Simulation summary

[HSE06 on r2SCAN geometries] amorphous Ga-Zn oxide (Ga:Zn = 1:2), Ga atom (bonded to 4 O at 1.84 to 1.89 Å), defect-free, quenched sample 4 (remark: such values missed their lab check; a learned potential made the glass; the sign means little, as η is near 1): quadrupole interaction constant C_Q of the ⁷¹Ga nucleus = 12.5 MHz
[LAK on r2SCAN geometries] amorphous indium-gallium oxide (1:2 In:Ga), Ga atom (bonded to 4 O; 3.43 Å from the defect) at an O vacancy holding one H (charge -1; as H on metal; the missing O was bonded to 2 In and 2 Ga; nearest metals In at 1.8 Å, Ga at 2.0 Å, In at 2.1 Å, Ga at 2.5 Å and Ga at 3.7 Å) (remark: such values missed their lab check; a learned potential made the glass; metals trap two of the electrons, and in HSE06 such forms are almost never as stable as charge +1): quadrupole interaction constant C_Q of the ⁷¹Ga nucleus = 20.6 MHz
[r²SCAN] amorphous In-Ga oxide (In:Ga = 1:5), Ga atom (bonded to 5 O; 3.65 Å from the defect) at an O vacancy with two H 3.9 and 4.1 Å away (charge 0; as two H on metals; the missing O was bonded to 3 Ga; the metals nearest to the vacant site are Ga at 2.1 Å, Ga at 2.1 Å, Ga at 2.8 Å, Ga at 2.9 Å and Ga at 2.9 Å) (remark: such values missed their lab check; a learned potential made the glass; includes a lasting rearrangement of the glass; the sign means little, as η is near 1): quadrupole interaction constant C_Q of the ⁷¹Ga nucleus = 10.8 MHz, quadrupolar asymmetry parameter η_Q = 0.99
[HSE06 on r2SCAN geometries] amorphous gallium-zinc oxide (1:1 Ga:Zn), Ga atom (bonded to 4 O; 2.86 Å from the defect) at an O vacancy holding two H (charge 0; as two H on metals; the missing O was bonded to 2 Ga and 1 Zn; nearest metals Ga at 1.7 Å, Ga at 2.9 Å, Ga at 3.1 Å, Zn at 3.6 Å and Ga at 3.7 Å) (remark: such values missed their lab check; a learned potential made the glass; includes a lasting rearrangement of the glass): quadrupole interaction constant C_Q of the ⁷¹Ga nucleus = 20.1 MHz
[r²SCAN] amorphous indium-gallium oxide (3:1 In:Ga), Ga atom (bonded to 5 O; 3.46 Å from the defect) at an O vacancy with one H 3.2 Å away (charge -1; as H on metal; the missing O was bonded to 4 In; the metals nearest to the vacant site are In at 1.8 Å, In at 1.8 Å, In at 2.4 Å, In at 3.8 Å and In at 3.8 Å) (remark: such values missed their lab check; a learned potential made the glass; metals trap two of the electrons, and in HSE06 such forms are almost never as stable as charge +1): quadrupole interaction constant C_Q of the ⁷¹Ga nucleus = 20.2 MHz, quadrupolar asymmetry parameter η_Q = 0.31
[r²SCAN] non-crystalline In–Ga–Zn oxide with [In]:[Ga]:[Zn] = 2:3:1, Ga atom (bonded to 4 O at 1.82 to 1.89 Å), defect-free, melt-quenched sample 3 (remark: such values missed their lab check; a learned potential made the glass): quadrupole interaction constant C_Q of the ⁷¹Ga nucleus = 16.5 MHz, quadrupolar asymmetry parameter η_Q = 0.88
[r²SCAN] amorphous Ga-Zn oxide (Ga:Zn = 2:1), Ga atom (bonded to 5 O; 3.97 Å from the defect) at an O vacancy (charge +2; the missing O was bonded to 2 Ga and 1 Zn; nearest metals Zn at 2.2 Å, Ga at 2.9 Å, Ga at 3.4 Å, Ga at 3.4 Å and Zn at 3.4 Å) (remark: such values missed their lab check; a learned potential made the glass; includes a lasting rearrangement of the glass): quadrupole interaction constant C_Q of the ⁷¹Ga nucleus = 17.5 MHz, quadrupolar asymmetry parameter η_Q = 0.32
[r²SCAN] amorphous In-Ga oxide (In:Ga = 2:1), Ga atom (bonded to 5 O; to 6 O without the defect; 1.90 Å from the defect) at an O vacancy (charge 0; the missing O was bonded to 2 In and 1 Ga; nearest metals In at 1.7 Å, Ga at 1.9 Å, In at 2.4 Å, In at 3.4 Å and In at 3.4 Å) (remark: such values missed their lab check; a learned potential made the glass; it may ionize in a larger cell): quadrupole interaction constant C_Q of the ⁷¹Ga nucleus = -8.2 MHz, quadrupolar asymmetry parameter η_Q = 0.79
[LAK on r2SCAN geometries] amorphous Ga-Zn oxide (Ga:Zn = 5:1), Ga atom (bonded to 4 O; 3.54 Å from the defect) at an O vacancy with one H 2.1 Å away (charge -1; as H on metal; the missing O was bonded to 3 Ga; the metals nearest to the vacant site are Ga at 1.5 Å, Ga at 1.7 Å, Ga at 2.5 Å, Ga at 3.5 Å and Zn at 3.5 Å) (remark: such values missed their lab check; a learned potential made the glass; metals trap two of the electrons): quadrupole interaction constant C_Q of the ⁷¹Ga nucleus = -13.0 MHz
[HSE06 on r2SCAN geometries] non-crystalline In–Ga–Zn oxide with [In]:[Ga]:[Zn] = 1:4:1, Ga atom (bonded to 4 O; 3.18 Å from the defect) at an O vacancy holding two H (charge 0; as two H on metals; the missing O was bonded to 3 Ga; nearest metals Ga at 2.1 Å, Ga at 2.3 Å, Ga at 2.9 Å, Zn at 3.0 Å and Ga at 3.2 Å) (remark: such values missed their lab check; a learned potential made the glass; includes a lasting rearrangement of the glass): quadrupole interaction constant C_Q of the ⁷¹Ga nucleus = 33.8 MHz
[HSE06 on r2SCAN geometries] non-crystalline In–Ga–Zn oxide with [In]:[Ga]:[Zn] = 3:1:1, Ga atom (bonded to 4 O; 3.72 Å from the defect) at interstitial H (charge -1; as a hydroxyl; nearest metals Ga at 2.4 Å, In at 2.5 Å, In at 2.6 Å, Ga at 2.9 Å and In at 3.1 Å) (remark: such values missed their lab check; a learned potential made the glass; it may ionize in a larger cell; metals trap two of the electrons, and in HSE06 such forms are almost never as stable as charge +1; includes a lasting rearrangement of the glass): quadrupole interaction constant C_Q of the ⁷¹Ga nucleus = -22.4 MHz
[r²SCAN] non-crystalline In–Ga–Zn oxide with [In]:[Ga]:[Zn] = 1:3:6, Ga atom (bonded to 4 O at 1.81 to 1.86 Å), defect-free, melt-quenched sample 7 (remark: such values missed their lab check; a learned potential made the glass): quadrupole interaction constant C_Q of the ⁷¹Ga nucleus = -12.9 MHz, quadrupolar asymmetry parameter η_Q = 0.24
[LAK on r2SCAN geometries] amorphous-phase Ga₂O₃, Ga atom (bonded to 4 O; 3.45 Å from the defect) at an O vacancy holding one H (charge -1; as H on metal; the missing O was bonded to 3 Ga; nearest metals Ga at 1.7 Å, Ga at 1.7 Å, Ga at 2.0 Å, Ga at 3.3 Å and Ga at 3.3 Å) (remark: such values missed their lab check; a learned potential made the glass; metals trap two of the electrons): quadrupole interaction constant C_Q of the ⁷¹Ga nucleus = 10.0 MHz
[r²SCAN] amorphous indium-gallium oxide (1:1 In:Ga), Ga atom (bonded to 4 O; 3.30 Å from the defect) at interstitial H (charge -1; as H on metal; nearest metals Ga at 1.5 Å, In at 2.3 Å, Ga at 3.2 Å, In at 3.3 Å and Ga at 3.3 Å) (remark: such values missed their lab check; a learned potential made the glass; usually not the lowest form at this charge): quadrupole interaction constant C_Q of the ⁷¹Ga nucleus = 11.9 MHz, quadrupolar asymmetry parameter η_Q = 0.75
[LAK on r2SCAN geometries] non-crystalline In–Ga–Zn oxide with [In]:[Ga]:[Zn] = 5:1:6, Ga atom (bonded to 4 O; 3.85 Å from the defect) at interstitial H (charge -1; as H on metal; nearest metals In at 1.9 Å, In at 2.1 Å, Zn at 2.7 Å, Zn at 2.9 Å and In at 3.1 Å) (remark: such values missed their lab check; a learned potential made the glass; usually not the lowest form at this charge): quadrupole interaction constant C_Q of the ⁷¹Ga nucleus = 12.0 MHz
[HSE06 on r2SCAN geometries] non-crystalline In–Ga–Zn oxide with [In]:[Ga]:[Zn] = 2:1:3, Ga atom (bonded to 4 O; 3.91 Å from the defect) at interstitial H (charge -1; as H on metal; nearest metals Ga at 1.6 Å, In at 2.1 Å, In at 2.9 Å, Zn at 3.4 Å and Ga at 3.7 Å) (remark: such values missed their lab check; a learned potential made the glass; usually not the lowest form at this charge; includes a lasting rearrangement of the glass; the sign means little, as η is near 1): quadrupole interaction constant C_Q of the ⁷¹Ga nucleus = 20.1 MHz
[HSE06 on r2SCAN geometries] non-crystalline In–Ga–Zn oxide with [In]:[Ga]:[Zn] = 3:2:1, Ga atom (bonded to 5 O; to 4 O without the defect; 2.76 Å from the defect) at interstitial H (charge -1; as H on metal; nearest metals In at 1.8 Å, Ga at 2.0 Å, Zn at 2.0 Å, Ga at 2.8 Å and Ga at 3.1 Å) (remark: such values missed their lab check; a learned potential made the glass; usually not the lowest form at this charge; the sign means little, as η is near 1): quadrupole interaction constant C_Q of the ⁷¹Ga nucleus = -24.4 MHz
[HSE06 on r2SCAN geometries] non-crystalline In–Ga–Zn oxide with [In]:[Ga]:[Zn] = 5:1:3, Ga atom (with a share of the trapped electrons; neighbours O at 1.95, 1.98, 2.05 and 2.15 Å; nearest metal Zn at 2.75 Å; 1.56 Å from the defect) at an O vacancy with one H 3.0 Å away (charge -1; as H on metal; the missing O was bonded to 1 Ga and 2 Zn; the metals nearest to the vacant site are Ga at 1.6 Å, Zn at 1.7 Å, Zn at 2.0 Å, Zn at 3.0 Å and Zn at 3.2 Å) (remark: such values missed their lab check; a learned potential made the glass; it may ionize in a larger cell; metals trap two of the electrons, and in HSE06 such forms are almost never as stable as charge +1): quadrupole interaction constant C_Q of the ⁷¹Ga nucleus = -16.3 MHz, quadrupolar asymmetry parameter η_Q = 0.20
[HSE06 on r2SCAN geometries] non-crystalline In–Ga–Zn oxide with [In]:[Ga]:[Zn] = 1:2:1, Ga atom (neighbours O at 1.87, 1.88, 2.12 and 2.16 Å; H at 1.59 Å; nearest metal Zn at 3.00 Å; 1.59 Å from the defect) at an O vacancy holding one H (charge +1; as H on metal; the missing O was bonded to 1 In and 2 Ga; nearest metals Ga at 1.8 Å, In at 2.3 Å, Zn at 2.8 Å, Zn at 2.8 Å and Zn at 3.1 Å) (remark: such values missed their lab check; a learned potential made the glass): quadrupole interaction constant C_Q of the ⁷¹Ga nucleus = 31.0 MHz, quadrupolar asymmetry parameter η_Q = 0.51
[LAK on r2SCAN geometries] amorphous gallium-zinc oxide (1:5 Ga:Zn), Ga atom (bonded to 4 O; 3.73 Å from the defect) at interstitial H (charge -1; as H on metal; nearest metals Zn at 1.7 Å, Zn at 1.8 Å, Zn at 2.8 Å, Zn at 3.3 Å and Zn at 3.4 Å) (remark: such values missed their lab check; a learned potential made the glass; usually not the lowest form at this charge; the sign means little, as η is near 1): quadrupole interaction constant C_Q of the ⁷¹Ga nucleus = -9.9 MHz
[r²SCAN] a-InGaZnO₄ model prepared by cooling at 3 K/ps, Ga atom (bonded to 4 O; 3.67 Å from the defect) at an O vacancy (charge +2; the missing O was bonded to 1 In, 1 Ga and 1 Zn; nearest metals In at 2.1 Å, Ga at 2.4 Å, Zn at 2.7 Å, Ga at 3.6 Å and Ga at 3.7 Å) (remark: such values missed their lab check; a learned potential made the glass; includes a lasting rearrangement of the glass; the sign means little, as η is near 1): quadrupole interaction constant C_Q of the ⁷¹Ga nucleus = -19.2 MHz, quadrupolar asymmetry parameter η_Q = 0.91
[HSE06 on r2SCAN geometries] non-crystalline In–Ga–Zn oxide with [In]:[Ga]:[Zn] = 10:1:1, Ga atom (bonded to 4 O; 2.41 Å from the defect) at interstitial H (charge -1; as a hydroxyl; nearest metals Ga at 2.4 Å, In at 2.6 Å, In at 2.7 Å, In at 2.7 Å and In at 3.2 Å) (remark: such values missed their lab check; a learned potential made the glass; metals trap two of the electrons, and in HSE06 such forms are almost never as stable as charge +1; includes a lasting rearrangement of the glass): quadrupole interaction constant C_Q of the ⁷¹Ga nucleus = -21.3 MHz